Computed values

Crystal, Method, "Intrinsic activation energy of the surface step, from the adsorbed reactant [eV]"
decomposition step of surface-bound cyclic CH₂CH₂CH₂CH₂CH₂CH to cyclic CH₂CH₂CH₂CH₂CHCH plus adsorbed H on Rh(100), RPBE//rev-vdW-DF2, 0.32